DFT results

Task: estimate the HSE result for Zn₃Mo₂O₉ [P2₁/m, no. 11].
Answer: calculated minimum vertical gap between the valence and conduction bands 4.55 eV and calculated E_g^SOC 4.44 eV

Q: What does r²SCAN give for tetragonal barium dioxide [I4/mmm, no. 139]?
A: The K_0 is 77 GPa.
As measured, it has a bulk modulus of 105 GPa.

Q: What does r²SCAN+rVV10 give for Rb4SiTe4 [P42/nmc]?
A: The G-modulus is 6 GPa and the Young's modulus is 16 GPa.

Q: What does r²SCAN+rVV10 give for CsNaSe [P4/nmm, no. 129]?
A: The E_form is -1.3 eV atom⁻¹.

Task: estimate the HSE result for Sr₂Cu₂CoO₂S₂ [I4/mmm, no. 139].
Answer: calculated minimum vertical gap between the valence and conduction bands 2.60 eV, theoretical density 5.36 g/cm³ and formation energy ΔE_cp relative to the most competing phases 29 meV per atom

Q: What does r²SCAN give for olivine dicobalt silicate?
A: The theoretical density is 4.77 g/cm³, the formation energy ΔE_cp relative to the most competing phases is 47 meV per atom and the cohesive energy per atom is 5.54 eV atom⁻¹.
In experiments on Co2SiO4 (Pnma), the density is 4.74 g/cm³ (orthorhombic).

Q: What does r²SCAN give for ordered Ge₀.₅Si₀.₅S₂ [I4̄, no. 82]?
A: The theoretical density is 2.72 g/cm³, the formation energy ΔE_cp relative to the most competing phases is 9 meV per atom and the cohesive energy per atom is 3.97 eV atom⁻¹.

Q: What does r²SCAN give for Ni₅ZrO₄(BO₃)₂ [Pmc2₁, no. 26] (remark: the magnetic order is undecided)?
A: The largest local moment is 1.62 μ_B, the magnetization is 0.13 T and the energetic preference for ferromagnetism over the lowest-lying alternative ordering is -28 meV per magnetic atom.

Task: estimate the r²SCAN+rVV10, with faces that a learned potential relaxed and DFT didn't result for zinc tetraphosphide (ZnP₄) [P4₁2₁2, no. 92].
Answer: formation energy of a 5 nm nanoparticle from MLIP-relaxed slabs (no DFT relaxation) -0.031 eV atom⁻¹

Q: What does r²SCAN+rVV10 give for MgRhSi [Pnma, no. 62]?
A: The theoretical density is 5.65 g/cm³, the formation energy ΔE_cp relative to the most competing phases is -71 meV per atom, the cohesive energy per atom is 4.88 eV atom⁻¹ and the Fermi-level density of states is 0.36 per eV per atom.

Task: estimate the r²SCAN result for a dilute Ni dopant in Ti₂InN MAX phase.
Answer: ΔH_sol(Ni) -0.17 eV, solution energy of Ni referenced to its chemical potential at saturation 0.36 eV and lattice volume change per dissolved nickel atom -6.2 Å^3

Q: What does r²SCAN give for Cd₂ZnO₃ [Imm2, no. 44]?
A: The E_form is -1.3 eV atom⁻¹.

Task: estimate the r²SCAN result for Ti₅V [Amm2, no. 38].
Answer: theoretical density 4.72 g/cm³, formation energy ΔE_cp relative to the most competing phases 47 meV per atom, cohesive energy per atom 4.64 eV atom⁻¹ and Fermi-level density of states 0.95 per eV per atom

Q: What does r²SCAN+rVV10 give for ThSnSe [P4/nmm]?
A: The net magnetic moment μ is 0.0 Bohr magnetons per atom.

Q: What does r²SCAN give for a (116) slab of In₂AlSb₃ [I4̄m2, no. 119]?
A: The surface energy is 0.5 J/m^2.

Task: estimate the r²SCAN+rVV10 result for Au₂SiTeS₂ [Fmmm, no. 69].
Answer: E_form -0.2 eV atom⁻¹